Computed values

At the r²SCAN+rVV10 level, a short-circuited Mo(110)/Hf0.5Zr0.5O2(001)/Mo(110) capacitor with a polar Pca2_1 film (8 cation planes thick, ordered alloy, bcc Mo strained to fit the film, abrupt single-domain model, polarization counted from cubic fluorite, with Ta in place of all the outermost cations and 1/2 O added for each outermost cation at its top interface, polarized toward the top interface, planes counted from the interface that the polarization points away from) (remark: not checked against measurements) shows an out-of-plane polar cation-anion offset in cation plane 2 of 0.26 Å, an out-of-plane polar cation-anion offset in cation plane 3 of 0.28 Å, an out-of-plane polar cation-anion offset in cation plane 4 of 0.28 Å, an out-of-plane polar cation-anion offset in cation plane 5 of 0.28 Å, an out-of-plane polar cation-anion offset in cation plane 6 of 0.29 Å and an out-of-plane polar cation-anion offset in cation plane 7 of 0.29 Å.
At the r²SCAN+rVV10 level, wurtzite GaN with Zn on 16.7% of the cation sites and Ge on 16.7% of the cation sites (stress-free, one quasi-random Ga32Zn8Ge8N48 cell) (remark: this method missed its lab check) shows an optical permittivity perpendicular to c of 5.64 and an optical permittivity along c of 5.82.
According to transition-state theory on HSE06-D3(BJ)//r²SCAN+rVV10, the reaction HfCl4 → HfCl3* + Cl* at a full inhibitor layer of 2,2,6,6-tetramethyl-3,5-heptanedione (enol) (bound by Hthd + OH* → C11H19O2* + H2O; 1.7 per nm²) on amorphous HfO2 surface bearing 6.7 OH groups per nm² (lateral cell area 1.19 nm², under 10 Pa of gas) (remark: not checked against measurements; from a constrained structure, not a true saddle; in the adsorbed product the ligand only bridges to the surface; one patch of a glass that a learned potential made; the product can fall back, so it assumes a further step that takes 1 s; the top may be a constrained point on the way into the layer; with estimated vibrations) has a log10 of the net rate per site in s⁻¹, ignoring competing reactions (150 °C) of -9.9, a log10 of the net rate per site in s⁻¹, ignoring competing reactions (250 °C) of -8.2 and a log10 of the net rate per site in s⁻¹, ignoring competing reactions (350 °C) of -7.1.
According to rev-vdW-DF2, CH3 adsorbed on Al-terminated RuAl(100) precovered with 7.4 CH3 per nm² (lateral cell area: 1.07 nm²) (remark: the layer rearranges into a higher form than its reference, and a lower one may exist) has a shortest bond from adsorbate C to surface Al of 2.00 Å and a C-H bond length within the adsorbate of 1.10 Å.